First-principles data

1. HfO2(-111) (monoclinic, hydroxylated, terminal OH 2.3/nm², bridging OH 2.3/nm²), band of the O-H stretch of OH bonded to Hf (one mode per cell) at the reacting site before the step O-H* + MoOCl4 → O-MoOCl3* + HCl, 1.3 nm² cell: rev-vdW-DF2 (remark: other bonds also changed, which the equation doesn't show) ⟨d⟩ of the stretching bonds 0.972 Å
2. α-cristobalite SiO2(101) with a single-silanol density of 4.9 nm⁻², band of the Si-O stretch of OH bonded to Si (mixed with the bend of OH bonded to Si; motion of the slab's own bonds; 5 modes per cell) at the reacting site before the step O-H* + Si(nPr)Cl3 → O-Si(nPr)Cl2* + HCl, 1.6 nm² cell: DFT-PBEsol ⟨d⟩ of the stretching bonds 1.641 Å
3. adsorbate-free Cu(111), band of the antisymmetric Mo-Cl stretch of Cl bonded to Cu and Mo (one mode per cell) at the reacting site after the step MoO2Cl2 → MoOCl2* + O*, 0.9 nm² cell: rev-vdW-DF2 (remark: the product may have lower forms) ⟨d⟩ of the stretching bonds 2.313 Å
4. Ir(111)-(2×2)-O (fcc hollow, 1/4 ML), band of the C-C stretch of CH bonded to two C and Ru (mixed with the bend of CH bonded to two C and Ru; the 2nd highest in wavenumber of 4 such; 5 modes per cell) at the reacting site after the step Ru(EtCp)2 → C14H17Ru* + H* (Ru(EtCp)2 dissociates at a C-H bond of an ethyl's CH3), 1.0 nm² cell: r²SCAN+rVV10 (remark: the product may have lower forms) ⟨d⟩ of the stretching bonds 1.430 Å, bond-parallel Cartesian force constant k∥ between the two bonded atoms 27.4 eV/Å², share of the assigned vibration in the band 59 %
5. adsorbate-free Mo(110), band of the antisymmetric N-C stretch of CH3 bonded to N (mixed with the rock of CH3 bonded to N; one mode per cell) at the reacting site before the step NMe2* + H* → HNMe2 (earlier: HNMe2 dissociates at a bond to H), 1.1 nm² cell: r²SCAN+rVV10 ⟨d⟩ of the stretching bonds 1.469 Å, bond-parallel Cartesian force constant k∥ between the two bonded atoms 17.6 eV/Å², share of the assigned vibration in the band 61 %
6. Si(100)-2×1 saturated with one NH2 and one H per dimer (NH2 groups aligned on one side of the row), band of the antisymmetric C-H stretch of CH3 bonded to C (6 modes per cell) at the reacting site after the step N-H* + Hf(NEtMe)4 → N-Hf(NEtMe)3* + HNEtMe, 1.2 nm² cell: rev-vdW-DF2 (remark: the product may have lower forms) ⟨d⟩ of the stretching bonds 1.103 Å
7. adsorbate-free Ru(0001), band of the O-C stretch of CH3 bonded to O (one mode per cell) at the reacting site before the step OMe* → O* + CH3* (earlier: OMe is adsorbed alone), 1.0 nm² cell: DFT-PBEsol ⟨d⟩ of the stretching bonds 1.430 Å
8. bare α-Al2O3(0001), band of the symmetric C-H stretch of CH3 bonded to N (2 modes per cell) at the reacting site after the step SiMe2(NMe2)2 → SiMe2(NMe2)* + NMe2*, 1.4 nm² cell: DFT-PBEsol (remark: other bonds also changed, which the equation doesn't show; the product may have lower forms) ⟨d⟩ of the stretching bonds 1.104 Å
9. a-InGaZnO4 (6.9 OH/nm²), band of the Ga-O stretch of OH bonded to Ga (the higher in wavenumber of 2 such; one mode per cell) at the reacting site before the step O-H* + O-AlMe2* → (O)2AlMe* + CH4 (earlier: AlMe3 monomer binds at O-H and loses Me as CH4), 1.2 nm² cell: DFT-PBEsol (remark: one small patch, and a learned potential made the glass) ⟨d⟩ of the stretching bonds 1.788 Å
10. β-Si3N4(0001) with 6.0 OH and 6.0 NH per nm², band of the Si-O stretch of OH bonded to Si (one mode per cell) at the reacting site after the step O-H* + SiMe3(NMe2) → O-SiMe3* + HNMe2, 1.5 nm² cell: DFT-PBEsol (remark: the product may have lower forms) ⟨d⟩ of the stretching bonds 1.640 Å
11. clean h-La2O3(0001) surface, band of the antisymmetric Si-C stretch of CH3 bonded to Si (mixed with the rock of CH3 bonded to Si; 2 modes per cell) at the reacting site after the step SiMe3(NMe2) → SiMe3* + NMe2*, 1.2 nm² cell: DFT-PBEsol (remark: the product may have lower forms) ⟨d⟩ of the stretching bonds 1.876 Å